{"formula": "CsBiO2", "sg": "C2/c", "xc": "r2SCAN+rVV10", "net magnetic moment [μB per atom]": 0.0}
{"formula": "BaLa2O4", "sg": "Cmc2_1", "xc": "r2SCAN+rVV10", "net magnetic moment [μB per atom]": 0.0}
{"formula": "HgScIO6", "sg": "P-31c", "xc": "r2SCAN+rVV10", "net magnetic moment [μB per atom]": 0.0}
{"formula": "Ag2CdSnS4", "sg": "Pm", "xc": "r2SCAN+rVV10", "net magnetic moment [μB per atom]": 0.0}
{"formula": "GaAl3Te6", "sg": "Pm", "xc": "r2SCAN+rVV10", "net magnetic moment [μB per atom]": 0.0}
{"formula": "Ca3AgCdAs2Te2", "sg": "R3m", "xc": "r²SCAN", "net magnetic moment [μB per atom]": 0.0}
{"formula": "Hf6BiN2", "sg": "C2221", "xc": "r²SCAN", "net magnetic moment [μB per atom]": 0.0}
{"formula": "Ta2VB4", "sg": "Immm", "xc": "r²SCAN", "net magnetic moment [μB per atom]": 0.0}
{"formula": "RaBa4O5", "sg": "P6_3/mmc", "xc": "r2SCAN+rVV10", "net magnetic moment [μB per atom]": 0.0}
{"formula": "La3YO3(O2)3", "sg": "P-1", "xc": "HSE06", "net magnetic moment [μB per atom]": 0.0}
{"formula": "HgCd2Se2S", "sg": "Cmc21", "xc": "r2SCAN+rVV10", "net magnetic moment [μB per atom]": 0.0}
{"formula": "YHO", "sg": "P2_1/c", "xc": "PBE0", "net magnetic moment [μB per atom]": 0.0}
{"formula": "CsLiCa2Tc2O10", "sg": "P4/nmm", "xc": "r²SCAN", "net magnetic moment [μB per atom]": 0.0}
{"formula": "MgGa2Sb2Te", "sg": "Imm2", "xc": "r2SCAN+rVV10", "net magnetic moment [μB per atom]": 0.0}
{"formula": "Be2GeTe4", "sg": "I-4", "xc": "r2SCAN+rVV10", "net magnetic moment [μB per atom]": 0.0}
{"formula": "Zn3Ge5Re4O6N10", "sg": "R3m", "xc": "PBEsol", "net magnetic moment [μB per atom]": 0.0}
{"formula": "NaHfTa4Bi", "sg": "P4/nmm", "xc": "r2SCAN+rVV10", "net magnetic moment [μB per atom]": 0.0}
{"formula": "Ni3ZnGa3Sn", "sg": "R-3m", "xc": "r²SCAN", "net magnetic moment [μB per atom]": 0.0}
{"formula": "Sb3O3(BO3)", "sg": "P-1", "xc": "r²SCAN", "net magnetic moment [μB per atom]": 0.0}
{"formula": "NiPd3", "sg": "P-3m1", "xc": "r²SCAN", "remark": "the magnetic order is undecided", "net magnetic moment [μB per atom]": 0.0}
{"formula": "YBeSiN3", "sg": "Cc", "xc": "r²SCAN", "net magnetic moment [μB per atom]": 0.0}
{"formula": "Co11Ga", "sg": "P-3m1", "xc": "r²SCAN", "net magnetic moment [μB per atom]": 1.6}
{"formula": "LaNiGe", "sg": "I4_1md", "xc": "r²SCAN", "net magnetic moment [μB per atom]": 0.0}
{"formula": "Mn2CoSi", "sg": "P4/nmm", "xc": "r²SCAN", "net magnetic moment [μB per atom]": 0.8}